[rev-vdW-DF2] the reaction W((CH3)3CN)2(CH3NCH2)(N(CH3)2)* → W((CH3)3CN)2(N(CH3)2)* + CH3NCH2* on W(110) (remark: the barrier may be too low, as DFT didn't follow the whole path; an earlier saddle may be higher): TS W···C distance (bond cleavage) = 3.21 angstrom, ν_imag of the transition state (magnitude, slab frozen) = 273 cm^-1, transition-state net Bader charge of the adsorbate = -1.76 e, E_ZPE(TS) − E_ZPE(IS) = -0.05 eV